Calculated properties

HSE06 gives the GaAg2S3 (010) surface (Cc) (12.0 Å slab) a N(E) within ~0.2 eV of EF of 0.519 states/eV per atom. HSE06 gives PdTi4 (I4/mmm) a N(E) within ~0.2 eV of EF of 0.961 states/eV per atom.